When the (11-20) surface of gold cobalt oxide AuCoO<sub>2</sub> (R-3m, no. 166) (7.2 Å thick layer) is calculated with DFT-PBEsol, the largest on-site spin moment is 1.599 Bohr magnetons.
When a phosphorus dopant on a zinc site (PZn) in zinc telluride ZnTe (1 of 16 replaced) is calculated with DFT (r2SCAN) (remark: doubtful), the total magnetic moment per cell is 1 Bohr magnetons and the largest on-site spin moment is 0.280 Bohr magnetons.
We ran hybrid DFT (HSE06) on BaSr3Ca4Bi4S2 (Amm2) and found that its density is 4.997 g/cm³, its average nearest-neighbor distance ⟨d<sub>NN</sub>⟩ is 2.982 angstrom, its lattice constant a is 7.420 angstrom, its lattice parameter b is 7.421 angstrom, its c-axis lattice parameter is 17.63 angstrom and its avg. NN distance (Sr) is 3.023 angstrom.
We ran revTPSS on a chromium dopant on a molybdenum site (Cr<sub>Mo</sub>) (site 1 of 2) in zirconium vanadium molybdenum nitride ZrV<sub>3</sub>Mo<sub>2</sub>N<sub>6</sub> (P3m1, no. 156) (16.7% Cr doping) and found that its N(E) within ~0.4 eV of E<sub>F</sub> is 0.530 states/eV per atom.
We ran DFT (LDA) on the (010) surface of lead tin sulfide Pb<sub>2</sub>SnS<sub>3</sub> (Pmmn, no. 59) (18.6 Å thick layer) and found that its E<sub>vac</sub> − E<sub>VBM</sub> is 4.58 eV.
We ran hybrid DFT (HSE06) on the (100) surface of Ag2TeS (Cmc21) (6.7 Å film) and found that its calculated E<sub>g</sub>^dir is 1.369 eV.
We ran r2SCAN+D3(BJ) on an isolated sheet of Al<sub>2</sub>S<sub>2</sub>Se (C2/m, no. 12) (2-layer-thick film) and found that its E<sub>vac</sub> − E<sub>VBM</sub> is 6.18 eV.
We ran DFT (r2SCAN) on intermetallic Y<sub>8</sub>Al (I4/mmm, no. 139) and found that its N(E) within ~0.2 eV of E<sub>F</sub> is 1.565 states/eV per atom.
We ran HSE12 on a (100) thin film of GePtSi<sub>2</sub>Zr<sub>2</sub> (about 8 Å thick, orientation given in the ordered crystal's axes, with titanium in place of the outermost germanium) and found that its largest on-site spin moment is 1.322 Bohr magnetons.
When Ac1 Na1 Pb2 Se4 (I$\bar{4}$m2) is calculated with DFT-PBEsol, the formation enthalpy is -1.11 eV atom⁻¹.
We ran DFT-PBEsol on a cobalt dopant on a nickel site (CoNi) (15-fold site) in nickel boride Ni<sub>5</sub>B<sub>3</sub> (Fmmm, no. 69) (1 of 20 replaced) and found that its N(E) within ~0.4 eV of E<sub>F</sub> is 0.513 states/eV per atom.
When a germanium dopant on an aluminum site (GeAl) (8-fold site) in intermetallic Y<sub>3</sub>Ru<sub>2</sub>Al<sub>9</sub> (Immm, no. 71) (1 of 18 replaced) is calculated with DFT (r2SCAN), the lattice constant a is 4.303 angstrom, the lattice parameter b is 9.541 angstrom, the c-axis lattice parameter is 12.39 angstrom, the average distance from the impurity site to the 8 nearest atoms is 2.648 angstrom and the ΔV/V (per-atom volumes) is -0.386 %.
We ran DFT-PBEsol on a neutral La-on-Ru antisite (site 1 of 3) in La2Ru3RhGe4 (P-4m2) (30-atom cell) and found that its N(E) within ~0.4 eV of E<sub>F</sub> is 0.536 states/eV per atom.
We ran r2SCAN+D3(BJ) on an isolated sheet of indium tin telluride InSnTe (R-3m, no. 166) (2-layer-thick film) and found that its EA is 4.43 eV.
We ran hybrid DFT (HSE06) on the (110) surface of BiIn<sub>2</sub>Sb (I-42d, no. 122) (4.7 Å thick layer) (remark: doubtful: it includes the strain energy of another functional's geometry) and found that its γ<sub>surf</sub> is 0.29 J/m2.
We ran r2SCAN+SOC on intermetallic LaPdTl (P31m, no. 157) and found that its N(E) within ~0.4 eV of E<sub>F</sub> is 0.606 states/eV per atom.
We ran hybrid DFT (HSE06) on the (0001) surface of intermetallic IrCo (R-3m, no. 166) (8.3 Å thick layer) and found that its calculated band gap E<sub>g</sub> is 0.00 eV.
When Si substituting for Sn in NiAs-type SnCu (P63/mmc) (1 in 16) is calculated with DFT (r2SCAN), the ΔE<sub>sub</sub> is 0.59 eV.
When the (010) surface of AsRuSb (P2<sub>1</sub>/c, no. 14) (9.6 Å thick layer) is calculated with DFT-PBEsol, the γ<sub>surf</sub> is 1.43 J/m2.
When a silicon dopant on a germanium site (SiGe) (next to 1 Ge and 3 Sn) in CGe<sub>3</sub>Sn<sub>2</sub> (Cm, no. 8) (1 of 18 replaced) is calculated with DFT (r2SCAN), the N(E) within ~0.4 eV of E<sub>F</sub> is 0.054 states/eV per atom.
We ran DFT-PBEsol on the (100) surface of intermetallic FePtPdNi (I-4m2, no. 119) (5.7 Å thick layer) and found that its γ<sub>surf</sub> is 2.34 J/m2.
When a tin dopant on an aluminum site (SnAl) in intermetallic Ag<sub>2</sub>CuAl (P4mm, no. 99) (1 of 8 replaced) is calculated with DFT (r2SCAN), the N(E) within ~0.4 eV of E<sub>F</sub> is 0.241 states/eV per atom.
When intermetallic Hf<sub>5</sub>Co<sub>4</sub>Pd (P4/mmm, no. 123) is calculated with vdW-DF2, the N(E) within ~0.2 eV of E<sub>F</sub> is 0.924 states/eV per atom, the spin polarisation in the vicinity of the Fermi level is 1.48 % and the largest on-site spin moment is 0.866 Bohr magnetons.
We ran DSH on the lutetium aluminum oxide Lu<sub>3</sub>AlO<sub>6</sub> (R-3, no. 148) and found that its calculated largest energy gap near the Fermi level is 7.629 eV and its calculated HOMO-LUMO energy gap ΔE<sub>HL</sub> is 7.629 eV.